Calculated properties

| crystal | space group | case | theory | remark | result |
|---|---|---|---|---|---|
| 6H-zinc sulphide | - | Te_Zn center (site 2 of 3), 1 out of 24 | r2SCAN meta-GGA | - | substitution energy E_sub 4.39 eV |
| TaNiAl2 | P4/mmm | (110) surface, 8.0 Å film | DFT-LDA | - | DOS near EF (about ±0.2 eV) 0.515 states/eV per atom |
| TlNi3O6 | C2/m, no. 12 | (010) surface plane, d_slab = 16.9 Å | r2SCAN+rVV10 | - | electron affinity (EA) 5.57 eV |
| ordered AgCl0.75Br0.25 | I-42m, no. 121 | Se_Cl center (site 2 of 2), 1 out of 12 | HSE06 hybrid DFT | - | calculated widest band gap in the vicinity of the Fermi level 1.771 eV; calculated energy gap between occupied and unoccupied states 0.000 eV |
| AuBi2Sb | R-3m, no. 166 | (10-10) surface plane, d_slab = 11.2 Å | r2SCAN meta-GGA | - | mean NN distance 2.875 Å; separation of the film's two opposite outermost atomic planes 10.24 Å; minimum interatomic distance 2.788 Å |
| ScTi2VO6 | R3, no. 146 | v_Ti[0] center (site 1 of 2), supercell size: 40 atoms | DFT (PBEsol) | - | DOS near EF (about ±0.4 eV) 0.403 states/eV per atom; near-EF spin polarization 32.32 %; net spin magnetization integrated over the cell 11.59 μB; maximum spin magnetic moment on a single atom 1.817 μB |
| TaRhCuGa | F-43m, no. 216 | (110) surface plane, d_slab = 4.3 Å | HSE06 hybrid DFT | - | calculated band-gap energy 0.00 eV |
| Ca4La | R-3m, no. 166 | V_Ca[0] center (next to 9 Ca and 3 La), supercell size: 35 atoms | HSE06 hybrid DFT | - | DOS near EF (about ±0.4 eV) 1.052 states/eV per atom |
| Y2Ni4ZnAs3 | C222 | - | r2SCAN meta-GGA | - | DOS near EF (about ±0.4 eV) 0.536 states/eV per atom |
| alpha-NbPd3 | - | Ru_Pd center (site 2 of 2), 1 out of 27 | DFT (PBEsol) | - | substitution energy E_sub 0.82 eV |
| KLiO | Cmce, no. 64 | (001) surface plane, d_slab = 12.8 Å | DFT (PBEsol) | - | valence band maximum below the vacuum level 4.15 eV |
| ScNi7 | P-6m2, no. 187 | V_Ni[0] center (site 1 of 3), 24-atom cell, Sc-rich growth conditions | r2SCAN meta-GGA | doubtful: it includes the strain energy of another functional's geometry | defect formation energy 1.84 eV |
| Nb2Si3C5 | P3m1 | neutral C vacancy (site 2 of 5), 40-atom cell, from the pure elements | vdW-DF-C09 | doubtful: it includes the strain energy of another functional's geometry | defect formation energy 1.47 eV |
| Ta2Mo | P-3m1, no. 164 | (11-20) surface plane, d_slab = 9.1 Å | HSE06 hybrid DFT | - | calculated band-gap energy 0.00 eV |
| Cu2HgIn2S5 | Cm, no. 8 | (010) surface plane, d_slab = 5.9 Å | DFT (PBEsol) | - | valence band maximum below the vacuum level 4.83 eV |
| TaAl | I4_1/amd, no. 141 | (100) surface plane, d_slab = 9.8 Å | HSE03 | - | DOS near EF (about ±0.2 eV) 0.596 states/eV per atom |
| Ti3Pt4Si4 | Immm, no. 71 | - | DFT (PBEsol) | - | DOS near EF (about ±0.4 eV) 0.551 states/eV per atom; isotropic shear modulus μ (Hill approximation) 82.39 GPa; Hill Young's modulus EH 217.7 GPa; maximum zone-centre vibrational frequency of the computational cell 504.3 cm^-1; ν (Hill average) 0.321; longitudinal wave velocity of the polycrystalline aggregate 5.466 km/s |
| Ti3Co2Pd2As4 | Pm, no. 6 | Pt_Pd center (10-fold site), 1 out of 6 | HSE06 hybrid DFT | - | substitution energy E_sub 0.07 eV |
| Pu2Pd2In | P4/mbm, no. 127 | (100) surface plane, d_slab = 7.4 Å | DFT (PBEsol) | not the ground state | mean NN distance 2.813 Å; separation of the film's two opposite outermost atomic planes 6.054 Å; minimum interatomic distance 2.770 Å |
| HfMoO4 | Cmmm, no. 65 | V_Mo[0] center, supercell size: 24 atoms | TM | doubtful: the average over energy may be far from the value at the Fermi level itself, and can even change the other way | near-EF spin polarization 62.70 % |
| Pd9Al2Bi | P4/mmm, no. 123 | Cu_Pd center (site 1 of 4), 1 out of 36 | r2SCAN meta-GGA | - | substitution energy E_sub 0.57 eV |
| ordered Ta0.5Nb0.5Ge2 | C2/m, no. 12 | (100) surface plane, d_slab = 8.5 Å | r2SCAN+SOC | - | workfunction 4.26 eV |
| Sc4Rh2CoPd | R-3m, no. 166 | (10-10) surface plane, d_slab = 6.5 Å | r2SCAN meta-GGA | - | E_surf 1.80 J/m2 |
| SrOs2O6 | P-31m | - | SCAN+rVV10 | doubtful: it includes the strain energy of another functional's geometry | ΔHf -1.57 eV atom⁻¹ |